Crystal, Case, Theory, Remark, Result
a free-standing (101) film of 12 cation layers cut from polar orthorhombic (Pca21) HfO2, "polar axis c, bare", r²SCAN+rVV10, not checked against measurements; it may have no barrier to the lower form; only metastable, mean cation Bader charge in cation layer 1 (counted from the polarization's positive face) 2.57 e; mean cation Bader charge in cation layer 2 (counted from the polarization's positive face) 2.64 e; mean cation Bader charge in cation layer 3 (counted from the polarization's positive face) 2.66 e; mean cation Bader charge in cation layer 4 (counted from the polarization's positive face) 2.66 e; mean cation Bader charge in cation layer 5 (counted from the polarization's positive face) 2.66 e; mean cation Bader charge in cation layer 6 (counted from the polarization's positive face) 2.66 e
unsupported 3-cation-layer ZrO₂ (1̄11) slab cleaved from the monoclinic P21/c phase, bare, r²SCAN+rVV10, not checked against measurements, "mean cation Bader charge in cation layer 1 (counted from the surface, mean of both faces) 2.64 e; mean cation Bader charge in cation layer 2 (counted from the surface, mean of both faces) 2.68 e"
unsupported 5-cation-layer Hf₀.₅Zr₀.₅O₂ (111) slab cleaved from the monoclinic P21/c phase, "Hf and Zr in alternate planes, with 2 × (O replaced by NH) on each face per 49 Å² cell", r²SCAN+rVV10, not checked against measurements, "mean cation Bader charge in cation layer 1 (counted from the surface, mean of both faces) 2.58 e; mean cation Bader charge in cation layer 2 (counted from the surface, mean of both faces) 2.66 e; mean cation Bader charge in cation layer 3 (counted from the surface, mean of both faces) 2.66 e"